Computed values

Zr2Ni12P7 (P-6); r²SCAN; theoretical Eg: 0.00 eV
pyrochlore Pt2Nd2O7, temperature: 300, mass of: Pt, mass: 72.6; Boltzmann equation in the hybrid HSE06, with Pt's mass set to 72.6; relative coherence contribution to the lattice thermal conductivity at room temperature (BTE, HSE06, mass of one element modified): 5.36 %; HSE06-BTE ratio of four-phonon to total scattering for heat-conducting modes at room temperature, with the mass of one atomic species altered: 13.5 %; κL-weighted median phonon MFP at room temperature (HSE06 BTE, one element's atomic mass modified): 128.7 nm; a-axis lattice thermal conductivity at room temperature (BTE, HSE06, atomic mass of one element modified): 11.55 W m⁻¹ K⁻¹; b-axis lattice thermal conductivity κ_lat at room temperature with mass substitution on one element (HSE06, phonon BTE): 11.55 W m⁻¹ K⁻¹; HSE06 phonon thermal conductivity in the c direction at room temperature from the Boltzmann transport equation with the mass of one atomic species changed: 11.55 W m⁻¹ K⁻¹
Cu2Sr4O7 (C2/m); r²SCAN+U; magnetic moment: 0.00 μ_B/atom
LiPN2 (I-42d); a model fitted to full electron-phonon transport (PBEsol, on bands fitted to HSE06's); optimized power factor S²σ for electron doping (directional mean, model calibrated on full matrix elements): 9.7 μW/(cm K²)